Simulation summary

r²SCAN+U+rVV10 gives monoclinic CuAl2Si4O12 (C2, #5) a formation energy of -2.88 eV/atom.
r²SCAN gives Li2MoO4 (R-3) a formation energy of -2.32 eV/atom. Measurements on it find a formation enthalpy of -363.36 kcal/mol (298 K).
r²SCAN predicts that monoclinic Nd3GdAl4O12 (Pm, #6) has a formation energy of -3.59 eV/atom.
r²SCAN gives tetragonal TaVO5 (P4/n, #85) a formation energy of -2.81 eV/atom.
r²SCAN+rVV10 predicts that orthorhombic K2LuHfO3N (Pmn21, #31) has a formation energy of -2.62 eV/atom.
r²SCAN predicts that trigonal Ti2Bi2N (P-3m1, #164) has a formation energy of -0.84 eV/atom.
r²SCAN+rVV10 predicts that tetragonal La2SnO (P4/nmm, #129) has a formation energy of -2.12 eV/atom.
r²SCAN gives RbYHf2O6 (P21/c) a formation energy of -3.50 eV/atom.
r²SCAN+rVV10 predicts that AlSbSi2As8Te6 (R3) has a formation energy of -0.11 eV/atom.
r²SCAN gives Tm3Al5O12 (Ia-3d) a formation energy of -3.63 eV/atom.
r²SCAN predicts that orthorhombic ThRu3 (Cmcm, #63) has a formation energy of -0.13 eV/atom.
r²SCAN+rVV10 predicts that trigonal SiB5CP5 (P3m1, #156) has a formation energy of -0.41 eV/atom.